Simulation summary

Formula, System, Method, Remark, Result
the gas-phase reaction Mo(CO)5(SMe2) → Mo(CO)4(SMe2) + CO, -, ωB97M-V//PBE0-D3(BJ), this method missed its lab check, bond dissociation enthalpy at 298 K 144.2 kJ/mol; reaction Gibbs free energy at 298 K and 1 bar 98 kJ/mol; reaction Gibbs free energy at 500 K and 1 bar 65 kJ/mol; reaction Gibbs free energy at 700 K and 1 bar 33 kJ/mol
Ta((CH3)3CN)(N(CH3)2) adsorbed on N-terminated ε-TaN(10-11), -, RPBE//rev-vdW-DF2, the same calculation in rev-vdW-DF2 missed its lab check, "E_form using solid Ta and CH4, NH3 and H2 gases as references 4.56 eV"
gaseous MoHF, name: fluorohydridomolybdenum, binary-encounter-Bethe (BEB) theory on Hartree-Fock orbitals with an ωB97M-V threshold, not checked against measurements; Hartree-Fock's electronic state may differ from DFT's, maximum total ionisation cross section by electron impact 6.39 Å²; electron energy at the peak of the ionisation cross section 81 eV
tetragonal (P42/nmc) ZrO2 with Gd on 6.25% of the cation sites and compensating vacancies on 1.56% of the O sites, "clamped to the polar phase's (001) plane at 0% biaxial strain, in its own lowest orientation, one quasi-random Zr30Gd2O63 cell", r2SCAN+rVV10, -, Born effective charge Z* of Gd (average) 4.06 e; Born effective charge Z* of Zr (average) 5.40 e; Born effective charge Z* of O (average) -2.70 e